Task: estimate the DFT (r2SCAN) result for PdAu7 [Fm-3m, no. 225].
Answer: 4d-projected electron count per Pd site in the occupied bands 9.5, centroid of the occupied Pd 4d PDOS (EF = 0) -2.07 eV, 5d-projected electron count per Au site in the occupied bands 9.8 and centroid of the occupied Au 5d PDOS (EF = 0) -4.16 eV

Q: What does DFT (r2SCAN) give for ZrNb4Mo [C2/m, no. 12]?
A: The 4d-projected electron count per Zr site in the occupied bands is 3.0, the centroid of the occupied Zr 4d PDOS (EF = 0) is -1.73 eV, the 4d-projected electron count per Nb site in the occupied bands is 4.2, the centroid of the occupied Nb 4d PDOS (EF = 0) is -1.70 eV, the 4d-projected electron count per Mo site in the occupied bands is 5.3 and the centroid of the occupied Mo 4d PDOS (EF = 0) is -1.75 eV.

Q: What does DFT (r2SCAN) give for Ag2Al [Cm, no. 8]?
A: The 4d-projected electron count per Ag site in the occupied bands is 9.8, the centroid of the occupied Ag 4d PDOS (EF = 0) is -5.37 eV, the 3p-projected electron count per Al site in the occupied bands is 2.5 and the centroid of the occupied Al 3p PDOS (EF = 0) is -3.82 eV.

Q: What does DFT (r2SCAN) give for IrPd4Pt4 [I4/mmm, no. 139]?
A: The 5d-projected electron count per Ir site in the occupied bands is 7.8, the centroid of the occupied Ir 5d PDOS (EF = 0) is -3.13 eV, the 4d-projected electron count per Pd site in the occupied bands is 9.2, the centroid of the occupied Pd 4d PDOS (EF = 0) is -2.92 eV, the 5d-projected electron count per Pt site in the occupied bands is 8.9 and the centroid of the occupied Pt 5d PDOS (EF = 0) is -3.38 eV.